First-principles data

Q: What does r2SCAN give for Zn3Ga6AlGe3N13 (P63)?
A: The density is 5.87 g/cm³, the energy above competing phases is 38 meV/atom and the cohesive energy is 4.35 eV/atom.

Task: estimate the r2SCAN+rVV10 result for Mo1 N4 Si2 (R3m, no. 160).
Answer: density 4.81 g/cm³, energy above competing phases 28 meV/atom and cohesive energy 6.10 eV/atom

Task: estimate the r2SCAN result for In1 Mn1 Pd4 (P2/m, no. 10).
Answer: density 10.51 g/cm³, energy above competing phases 32 meV/atom, cohesive energy 4.16 eV/atom and states at Fermi level 0.38 per eV per atom

Q: What does r2SCAN give for Ni5 Pd4 (C2/m, no. 12)?
A: The density is 10.35 g/cm³, the energy above competing phases is 46 meV/atom, the cohesive energy is 4.38 eV/atom and the states at Fermi level is 0.78 per eV per atom.

Task: estimate the r2SCAN result for Al8 Re9 Si10 (P4/nmm, no. 129).
Answer: density 9.96 g/cm³, energy above competing phases 21 meV/atom, cohesive energy 5.79 eV/atom and states at Fermi level 0.15 per eV per atom

Task: estimate the r2SCAN+rVV10 result for Zn2SnGeN4 (Pmn21).
Answer: density 6.39 g/cm³, energy above competing phases 10 meV/atom and cohesive energy 4.00 eV/atom

Task: estimate the r2SCAN+D4 result for Bi2 C2 Sc2 Zr1 (R-3m, no. 166).
Answer: density 7.47 g/cm³, energy above competing phases 477 meV/atom and states at Fermi level 0.45 per eV per atom

Task: estimate the r2SCAN+rVV10 result for Bi1 Mn1 S4 Sb1 (P2_1, no. 4).
Answer: density 5.18 g/cm³ and cohesive energy 3.60 eV/atom

Q: What does r2SCAN give for Co1 Cu1 Pt2 (P4/mmm, no. 123)?
A: The density is 15.75 g/cm³, the energy above competing phases is 19 meV/atom, the cohesive energy is 5.15 eV/atom and the states at Fermi level is 0.45 per eV per atom.

Task: estimate the r2SCAN result for Hg2 N2 Zr3 (R-3m, no. 166).
Answer: density 10.20 g/cm³, energy above competing phases 47 meV/atom, cohesive energy 5.10 eV/atom and states at Fermi level 0.45 per eV per atom

Task: estimate the r2SCAN+rVV10 result for Al2 Mg1 Te4 (R-3m, no. 166).
Answer: density 4.51 g/cm³, energy above competing phases 32 meV/atom and cohesive energy 3.42 eV/atom

Task: estimate the r2SCAN result for Au4 Li2 Y1 (I4/mmm, no. 139).
Answer: density 11.59 g/cm³, energy above competing phases 5 meV/atom, cohesive energy 3.69 eV/atom and states at Fermi level 0.43 per eV per atom

Task: estimate the r2SCAN+U result for Bi7 O24 Te2 W2 Y1 (P1, no. 1).
Answer: density 8.91 g/cm³ and energy above competing phases 28 meV/atom

Q: What does r2SCAN give for HfOSe (P213)?
A: The density is 9.28 g/cm³, the energy above competing phases is 65 meV/atom and the cohesive energy is 6.52 eV/atom.

Q: What does r2SCAN give for Ga12O17S (Cm)?
A: The density is 5.81 g/cm³, the energy above competing phases is 40 meV/atom and the cohesive energy is 4.82 eV/atom.

Q: What does r2SCAN give for KLi5Nb6O12 (P-3m1)?
A: The density is 5.68 g/cm³, the energy above competing phases is 9 meV/atom and the cohesive energy is 5.95 eV/atom.

Q: What does r2SCAN give for Ba2 O6 Ta1 Th1 (I4/m, no. 87)?
A: The density is 8.09 g/cm³, the cohesive energy is 6.82 eV/atom and the states at Fermi level is 0.34 per eV per atom.

Task: estimate the r2SCAN+rVV10 result for Cd1 Cs1 La1 Te3 (Cmcm, no. 63).
Answer: density 5.38 g/cm³, energy above competing phases -21 meV/atom and cohesive energy 3.66 eV/atom
Measurements on Cd1 Cs1 La1 Te3 (Cmcm) find a density of 5.404 g/cm³ (orthorhombic, calculated from X-ray cell).

Q: What does r2SCAN give for GeSi3 (P-3m1)?
A: The density is 3.14 g/cm³, the energy above competing phases is 23 meV/atom and the cohesive energy is 4.45 eV/atom.

Task: estimate the r2SCAN result for Be7 C2 N2 (Fd-3m, no. 227).
Answer: density 2.59 g/cm³, energy above competing phases 82 meV/atom and cohesive energy 5.30 eV/atom

Q: What does r2SCAN give for pyrochlore Lu2Ge2O7 (Fd-3m)?
A: The density is 8.53 g/cm³, the energy above competing phases is -41 meV/atom and the cohesive energy is 6.14 eV/atom.

Task: estimate the r2SCAN+rVV10 result for Bi2 Rh1 (P2_1/c, no. 14).
Answer: density 11.78 g/cm³, energy above competing phases -49 meV/atom, cohesive energy 3.84 eV/atom and states at Fermi level 0.16 per eV per atom
Experimentally, it has a density of 11.86 g/cm³ (arsenopyrite, 298 K).

Task: estimate the r2SCAN+rVV10 result for Ba9Bi2Te6 (P21/c).
Answer: density 5.26 g/cm³, energy above competing phases 46 meV/atom and cohesive energy 4.17 eV/atom

Q: What does r2SCAN+rVV10 give for Sn1 Te1 (Cmcm, no. 63)?
A: The density is 6.46 g/cm³, the energy above competing phases is 26 meV/atom and the cohesive energy is 3.24 eV/atom.
Measurements on Sn1 Te1 (Fm-3m) find a density of 6.478 g/cm³ and a cohesive energy of 568 kJ/mol (heats of formation).

Q: What does r2SCAN give for Ge1 Hf1 Mn1 (Pnma, no. 62)?
A: The density is 10.28 g/cm³, the energy above competing phases is 9 meV/atom, the cohesive energy is 5.11 eV/atom and the states at Fermi level is 0.26 per eV per atom.

Task: estimate the r2SCAN result for PdSn2 (Cmce).
Answer: density 8.68 g/cm³, energy above competing phases 5 meV/atom and states at Fermi level 0.34 per eV per atom

Task: estimate the rev-vdW-DF2 result for CaC2-type YC2.
Answer: density 4.55 g/cm³ and states at Fermi level 0.26 per eV per atom
In experiments on it, the density is 4.53 g/cm³ (tetragonal).

Q: What does r2SCAN give for Hf1 Ir6 Ti1 (Fm-3m, no. 225)?
A: The density is 19.33 g/cm³, the energy above competing phases is 18 meV/atom, the cohesive energy is 7.52 eV/atom and the states at Fermi level is 0.66 per eV per atom.

Task: estimate the r2SCAN result for MgScReN4 (R3).
Answer: density 4.87 g/cm³ and cohesive energy 5.55 eV/atom

Q: What does r2SCAN give for In1 Ta2 Ti1 W5 (P4/nmm, no. 129)?
A: The density is 15.44 g/cm³, the energy above competing phases is 54 meV/atom, the cohesive energy is 7.07 eV/atom and the states at Fermi level is 0.46 per eV per atom.

Task: estimate the r2SCAN result for Al1 Fe5 Zr3 (C2/m, no. 12).
Answer: density 7.04 g/cm³, energy above competing phases 21 meV/atom, cohesive energy 5.14 eV/atom and states at Fermi level 0.64 per eV per atom

Task: estimate the r2SCAN result for Ge6 Pt11 (Amm2, no. 38).
Answer: density 15.70 g/cm³, energy above competing phases 57 meV/atom, cohesive energy 5.42 eV/atom and states at Fermi level 0.20 per eV per atom